crystal, space group, functional, formation enthalpy [eV atom⁻¹], expt.
orthorhombic tungsten dichloride dioxide, "Imm2, no. 44", r2SCAN+D4, -1.8, WO2Cl2 (phase not stated): formation enthalpy -791 kJ/mol (single crystal)
orthorhombic NbRhGe, "Pnma, no. 62", r²SCAN, -0.7, -